First-principles data

Within r2SCAN+U, Li3MnV(PO4)2F2 in P-1 is found to have a mean Bader basin volume (Li) of 3.0 Å³, a mean Bader basin volume (Mn) of 9.5 Å³, a mean Bader basin volume (V) of 8.1 Å³, a mean Bader basin volume (P) of 2.8 Å³, a mean Bader basin volume (O) of 15.3 Å³ and a mean Bader basin volume (F) of 12.9 Å³.
Within r2SCAN+rVV10, NaTl2In3Br6 (sodium thallium indium bromide) in C2/m is found to have a mean Bader basin volume (Na) of 9.8 Å³, a mean Bader basin volume (Tl) of 32.2 Å³, a mean Bader basin volume (In) of 31.4 Å³ and a mean Bader basin volume (Br) of 38.7 Å³.
RhGa5 in I4/mcm was studied in r2SCAN, where its mean Bader basin volume (Rh) equals 18.4 Å³ and its mean Bader basin volume (Ga) equals 16.3 Å³.
MgCdSi2As4 in I-4 was studied in r2SCAN, where its mean Bader basin volume (Mg) equals 7.2 Å³, its mean Bader basin volume (Cd) equals 22.7 Å³, its mean Bader basin volume (Si) equals 13.5 Å³ and its mean Bader basin volume (As) equals 33.1 Å³.
C32H30O8S2 in P-1 was studied in r2SCAN+rVV10, where its mean Bader basin volume (C) equals 9.7 Å³, its mean Bader basin volume (H) equals 5.7 Å³, its mean Bader basin volume (O) equals 16.9 Å³ and its mean Bader basin volume (S) equals 22.8 Å³.
intermetallic Zr3Rh2IrAl3 in P-62m was studied in r2SCAN, where its mean Bader basin volume (Zr) equals 14.0 Å³, its mean Bader basin volume (Rh) equals 27.1 Å³, its mean Bader basin volume (Ir) equals 32.5 Å³ and its mean Bader basin volume (Al) equals 8.8 Å³.
Within r2SCAN, TiNb3C2As2 in P3m1 is found to have a mean Bader basin volume (Ti) of 9.1 Å³, a mean Bader basin volume (Nb) of 12.5 Å³, a mean Bader basin volume (C) of 12.4 Å³ and a mean Bader basin volume (As) of 20.6 Å³.
Within r2SCAN, Sc5Sb4S in I4/mmm is found to have a mean Bader basin volume (Sc) of 12.1 Å³, a mean Bader basin volume (Sb) of 37.5 Å³ and a mean Bader basin volume (S) of 29.6 Å³.
Within r2SCAN, Ba4Pb2Zn4B14O31 in P1 is found to have a mean Bader basin volume (Ba) of 24.6 Å³, a mean Bader basin volume (Pb) of 24.7 Å³, a mean Bader basin volume (Zn) of 10.9 Å³, a mean Bader basin volume (B) of 1.5 Å³ and a mean Bader basin volume (O) of 15.1 Å³.
Within r2SCAN, LiGaH3 (lithium gallium hydride) in P2_1/c is found to have a mean Bader basin volume (Li) of 3.9 Å³, a mean Bader basin volume (Ga) of 18.6 Å³ and a mean Bader basin volume (H) of 12.0 Å³.
Within r2SCAN+U, KVMoF6 (potassium vanadium molybdenum fluoride) in P312 is found to have a mean Bader basin volume (K) of 20.3 Å³, a mean Bader basin volume (V) of 10.6 Å³, a mean Bader basin volume (Mo) of 13.1 Å³ and a mean Bader basin volume (F) of 16.1 Å³.
intermetallic MoNi2Pd5 in Pbam was studied in r2SCAN, where its mean Bader basin volume (Mo) equals 13.0 Å³, its mean Bader basin volume (Ni) equals 11.3 Å³ and its mean Bader basin volume (Pd) equals 15.1 Å³.
C8H4O6U in C2/c was studied in r2SCAN+rVV10, where its mean Bader basin volume (U) equals 15.4 Å³, its mean Bader basin volume (H) equals 6.0 Å³, its mean Bader basin volume (C) equals 9.3 Å³ and its mean Bader basin volume (O) equals 16.2 Å³.
CaRuF6 (calcium ruthenium fluoride) in C2/m was studied in r2SCAN+rVV10, where its mean Bader basin volume (Ca) equals 12.1 Å³, its mean Bader basin volume (Ru) equals 10.6 Å³ and its mean Bader basin volume (F) equals 13.7 Å³.
Within r2SCAN+rVV10, PtSnS3 in Pnma is found to have a mean Bader basin volume (Pt) of 16.0 Å³, a mean Bader basin volume (Sn) of 22.0 Å³ and a mean Bader basin volume (S) of 21.8 Å³.
Within r2SCAN, YB2C2 in P4/mbm is found to have a mean Bader basin volume (Y) of 13.5 Å³, a mean Bader basin volume (B) of 3.6 Å³ and a mean Bader basin volume (C) of 15.1 Å³.